Q: What does transition-state theory on r2SCAN+rVV10 give for trimethylaluminium adsorbed on a full inhibitor layer of bis(dimethylamino)dimethylsilane (bound by SiMe2(NMe2)2 → SiC6H17N2* + ½ H2; 1.9 per nm²) on bare Ru(0001) (1.57 nm² cell) (remark: not checked against measurements; with estimated vibrations)?
A: The kB T² d ln k_des/dT for molecular desorption at 250 °C is 1.15 eV, the log10 of the desorption prefactor of the molecularly adsorbed species in s⁻¹ at 250 °C is 18.5, the log10 of the molecular desorption rate constant in s⁻¹ at 150 °C is 4.7, the log10 of the molecular desorption rate constant in s⁻¹ at 250 °C is 7.4 and the log10 of the molecular desorption rate constant in s⁻¹ at 350 °C is 9.1.

Q: What does transition-state theory on rev-vdW-DF2//r2SCAN+rVV10 give for phenol adsorbed on methylated a-SiO₂ slab modeling SiOCH, bearing 2.8 Si-CH₃ groups and 1.4 OH groups per nm² (cell footprint 1.45 nm²) (remark: not checked against measurements; one patch of a glass that a learned potential made; the slab may have a lower form)?
A: The kB T² d ln k_des/dT for molecular desorption at 250 °C is 0.69 eV, the log10 of the molecular desorption rate constant in s⁻¹ at 150 °C is 9.3, the log10 of the molecular desorption rate constant in s⁻¹ at 250 °C is 10.9, the log10 of the molecular desorption rate constant in s⁻¹ at 350 °C is 11.9 and the log10 of the molecular desorption rate constant in s⁻¹ at 450 °C is 12.7.